First-principles data

We ran DFT-LDA on ordered Na<sub>0.5</sub>Li<sub>0.5</sub>Ta<sub>0.5</sub>Nb<sub>0.5</sub>O<sub>3</sub> [No. 146] (remark: doubtful: it includes the strain energy of another functional's geometry) and found that its ΔE<sub>mix</sub> vs. R3 NaLiNb<sub>2</sub>O<sub>6</sub> and R3 NaLiTa<sub>2</sub>O<sub>6</sub> is 1.546 meV atom⁻¹.